Calculations on CH2 adsorbed on a bare TiN(100) slab (intact molecule, surface coverage 0.86 nm^-2) with vdW-DF2 yield a shortest bond from adsorbate C to surface Ti of 2.20 Å.